{"formula": "monoclinic hafnium oxide", "case": "Cd substitutional on Hf, overall spin moment 0 μB when the defect charge is 0, 1 μB when it is -1", "xc": "HISS", "remark": "a lower electronic state was found; one charge is never the lowest (negative U); from an extrapolated curve; such values missed their lab check", "E_rel (q = -1, from the q = 0 geometry) [eV]": 4.76}